DFT results

the manganese cobalt antimonide Mn2CoSb in Cmcm was studied in r2SCAN, where its formation energy equals -0.04 eV per atom.
MgNb2Co3Sb3 in Cc was studied in PBE, where its formation energy equals -0.41 eV per atom.
the francium strontium antimonide FrSrSb in P4/nmm was studied in r2SCANh, where its formation energy equals -1.00 eV per atom.
the cesium copper manganese fluoride CsCuMnF6 in P-1 was studied in r2SCAN+U, where its formation energy equals -2.60 eV per atom.
Li2AgAs in P63/mmc was studied in r2SCAN, where its formation energy equals -0.55 eV per atom.
KAg intermetallic in Pm-3m was studied in PBE, where its formation energy equals 0.09 eV per atom.
CuGaSe2 in C222 was studied in HSE06, where its formation energy equals -0.63 eV per atom. In the lab, CuGaSe2 (I-42d) shows a formation enthalpy of -316.6 kJ/mol.
Within r2SCAN+U+rVV10, the thallium nickel chloride TlNiCl3 in R-3m is found to have a formation energy of -1.09 eV per atom.